- Au6InSb [Pmm2]: r2SCAN volume 19 Å3/atom